First-principles data

When ZnS3 (P-42_1m) is calculated with DD-RSH-CAM with spin-orbit coupling, the calculated band gap is 3.71 eV.

When GeH2Me(OMe), 250 °C is calculated with B3LYP-D3(BJ) saddle energies with OrbMol vibrations in transition-state theory, the log (base 10) of the selectivity factor for oxide is 2.48.

When ZnInGaS4 (I-4) is calculated with r²SCAN+rVV10, the formation enthalpy is -0.85 eV atom⁻¹.

We ran r2SCAN meta-GGA on GaN: GaN with 1 C, 1 Mg and 1 H added, and 1 Ga and 2 N removed, structure a1cdfa and found that its relative energy (starting structure = 0) is -0.59 eV.